First-principles data

MgTl2Cl4 [C2/m], (110) surface, 10.8 Å film; SCAN; electron affinity: 2.5 eV
PdTa2S4Se2 [C2/m]; r²SCAN+D3(BJ); density of states within about 0.4 eV of the Fermi level: 0.138 states/eV per atom